Calculated properties

Calculations on the (11-20) facet of Zr4AlC2Sb (P-6m2, no. 187) (t_film = 8.3 Å) with r2SCAN+SOC yield a calculated bandgap of 0.0 eV.
With HSE06, we obtain for the (100) surface of LiSrBi (P4/nmm) (9.6 Å film) a calculated bandgap of 0.7 eV.
Calculations on the (10-10) facet of NiAs-type BaO (t_film = 16.2 Å) with r2SCAN yield a calculated bandgap of 1.3 eV. In experiments on bulk BaO (phase not stated), the band gap is 3.98 eV (2 K, direct, at X).
With HISS, we obtain for the (1 0 0) facet of Y3GeTe2 (Immm, no. 71) (t_film = 4.2 Å) a calculated bandgap of 0.0 eV.
With HSE06, we obtain for the (110) surface of Zr8Sn (I4/mmm) (6.8 Å film) a calculated bandgap of 0.0 eV.
With r2SCAN, we obtain for La6In2GaGe (F222, no. 22) a calculated bandgap of 0.0 eV.
Calculations on CdHgS2 (Cmmm, no. 65) with HSE06 yield a calculated bandgap of 1.0 eV.
Calculations on the (11-20) surface of Al4AsSb3 (P3m1) (4.3 Å film) with HSEsol yield a calculated bandgap of 2.2 eV.
Calculations on the (0 1 0) facet of MgPtPd4 (Cmmm, no. 65) (t_film = 11.6 Å) with HSE06 yield a calculated bandgap of 0.0 eV.
Calculations on the (1 1 0) facet of MnPd4Cu4 (I4/mmm, no. 139) (t_film = 11.1 Å) with HSE06 yield a calculated bandgap of 0.0 eV.
With MGGAC, we obtain for the (0 1 0) facet of V5Si (Cmmm, no. 65) (t_film = 12.2 Å) a calculated bandgap of 0.0 eV.
With AM05, we obtain for the (010) surface of NbWAl6 (C2/m) (9.7 Å film) a calculated bandgap of 0.0 eV.
With r2SCAN, we obtain for the (11-20) facet of LaYPS (R3m, no. 160) (t_film = 8.1 Å) a calculated bandgap of 0.0 eV.
With HSE06, we obtain for the (010) surface of TlGeI3 (Pnma) (4.3 Å film) a calculated bandgap of 3.4 eV.
Calculations on a slab model of the (100) surface of Y2HfGa2 (slab thickness of about 14 Å, indexed in the ordered cell, Ga atoms nearest the surface replaced with In) with HSE06 yield a calculated bandgap of 0.0 eV.
With HSE06, we obtain for the (0 1 0) facet of AuAg4Al (Cmmm, no. 65) (t_film = 12.5 Å) a calculated bandgap of 0.0 eV.